Simulation summary

crystal & case & method & nearest Al neighbor distance of the F solute [Å] & Bader charge of the F solute [e] & F solute Voronoi volume [Å³] \\
\hline
F dopant in an interstitial position at the Σ5 [001](310) symmetric tilt grain boundary in RhAl of CsCl type & most stable site, solute coverage of 1 atom per 0.84 nm² & r²SCAN & 1.86 & -1.07 & 12.0 \\